First-principles data

| formula | space group | system | method | remark | result |
|---|---|---|---|---|---|
| ZrFeSi | No. 62 | - | r2SCAN meta-GGA | - | volume 15.4 Å³/atom |
| Sc3Se4 | R3m | - | r²SCAN, for the best-conducting or the mean polarisation | - | interband onset energy (interband ε₂ = 1, best-conducting or average polarisation) 0.57 eV |
| OsAs4 | No. 20 | - | r2SCAN meta-GGA | - | volume 19.0 Å³/atom |
| Ba3CrO6 | No. 36 | - | r²SCAN+U | the crystal is unstable | negative of the reaction energy with ice 1.13 eV per molecule |
| NiTeO3 (nickel(II) tellurite) | No. 62 | - | r²SCANh | - | calculated Eg 3.49 eV |
| Sc2AlB6 | No. 55 | (001) surface | r2SCAN meta-GGA | - | specific surface energy 2.71 J/m2 |
| Ga4GeAs2Te | I-42m | temperature: 300 | HSE06 hybrid DFT | - | BTE-predicted c-direction phonon thermal conductivity κph at 300 K in HSE06 14.88 W/(m·K) |
| SrTi(AsO4)2 | No. 12 | - | r2SCAN meta-GGA | - | enthalpy of formation -2.27 eV/atom |
| Sc3As2Te | No. 139 | - | the Boltzmann equation for a metal (r²SCAN, scaled by Ziman's formula, with PBEsol's spin-orbit correction) | - | phonon-limited electrical resistivity at 77 K from the Ziman formula 2.79 μΩ-cm |
| MgAg2In3 | P-4m2 | - | r2SCAN meta-GGA | - | enthalpy of formation -0.09 eV/atom |
| TaNiB | Cmcm | - | the bands' velocities (r²SCAN, with PBEsol's spin-orbit correction) | - | plasma frequency (r2SCAN, with any SOC correction) 3.46 eV |
| LiLa4AlO8 | No. 65 | - | HSE06 hybrid DFT | - | calculated Eg 3.72 eV |
| Ti3SnO | No. 221 | (310) surface | r2SCAN meta-GGA | - | specific surface energy 1.41 J/m2 |
| Sr3Al3N5 | No. 2 | - | r²SCAN, of the electrons alone, at long wavelengths | - | linear birefringence 0.063; refractive index (RI) 2.211 |
| RaMgF4 | No. 63 | - | r²SCAN+rVV10 | - | density ρ 6.20 g/cm3; energy relative to the most stable decomposition products 8 meV per atom; E_coh 5.17 eV/atom |
| ZnInAlS4 | I-4 | - | r2SCAN meta-GGA | - | density ρ 3.50 g/cm3; energy relative to the most stable decomposition products 3 meV per atom; E_coh 3.77 eV/atom |